Within DFT-PBEsol, a single adatom of Ru at a step of type A (square microfacet) on Ru(0001), its edge row having Sb in every third site (remark: the same calculation in r2SCAN+rVV10 missed its lab check on metal adatoms; the adatom is metastable, as it's lower once it enters or rearranges the surface; functionals disagree on its spin; the added element's arrangement is assumed) is found to have an E_ad at the lower side of the step edge (isolated-atom reference, negative = stable) of -7.345 eV.

Within DFT-PBEsol, a single Mo adatom at a B step (with a triangular microfacet) of Cu(111) (remark: the same calculation in r2SCAN+rVV10 missed its lab check on metal adatoms; the adatom is metastable, as it's lower once it enters or rearranges the surface) is found to have an E_ad at the lower side of the step edge (isolated-atom reference, negative = stable) of -3.891 eV.

an isolated Cu adatom at the B-type step (triangular microfacet) on Ir(111) was studied in RPBE (remark: the same calculation in r2SCAN+rVV10 missed its lab check on metal adatoms), where its E_ad at the lower side of the step edge (isolated-atom reference, negative = stable) equals -3.264 eV.

a lone rhodium adatom at a B step on Rh(111) whose edge has tin in every second site was studied in RPBE (remark: the same calculation in r2SCAN+rVV10 missed its lab check on metal adatoms; the adatom is metastable, as it's lower once it enters or rearranges the surface; the added element's arrangement is assumed), where its E_ad at the lower side of the step edge (isolated-atom reference, negative = stable) equals -4.353 eV.

a single Ru adatom at a B step (with a triangular microfacet) of Pt(111) was studied in DFT-PBEsol (remark: the same calculation in r2SCAN+rVV10 missed its lab check on metal adatoms), where its E_ad at the lower side of the step edge (isolated-atom reference, negative = stable) equals -6.164 eV.

a single Co adatom at an A step (with a square microfacet) of Al(111) was studied in DFT-PBEsol (remark: the same calculation in r2SCAN+rVV10 missed its lab check on metal adatoms; the adatom is metastable, as it's lower once it enters or rearranges the surface), where its E_ad at the lower side of the step edge (isolated-atom reference, negative = stable) equals -5.831 eV.